DFT results

We ran r²SCAN on Sc16O15 in R-3m and found that its formation energy is -3.02 eV/atom.
When K2NaAlP2 in Ibam is calculated with HSE06, the net magnetic moment is 0.00 μB/atom.